Simulation summary

Within rMS-RPBEl, the (100) surface of LaPd2GaGe [P4/nmm] (8.6 Å film) is found to have an electronic DOS in a window of about ±0.2 eV centered on the Fermi energy of 0.585 states/eV per atom.
InSbO3 [R3m] was studied in DFT (PBEsol), where its incompressibility equals 79 GPa.